Calculations on the reaction SiMe2(NMe2)2 → C6H17N2Si* + H* (by C-H scission; SiMe2(NMe2)2 = bis(dimethylamino)dimethylsilane) on bare W(110) (1.13 nm² cell) with rev-vdW-DF2//r2SCAN+rVV10 (remark: not checked against measurements) yield an energy change of reaction from isolated reactants to adsorbed products of -2.03 eV.